{"formula": "Si0.5Ge0.5(100)-(2×1), with one H on each dimer atom", "case": "MoO2Cl2 adsorbed, 1.22 nm² cell", "xc": "r²SCAN+rVV10", "remark": "one random arrangement of the alloy", "shortest distance from the molecule's Mo to the surface's H [Å]": 2.54}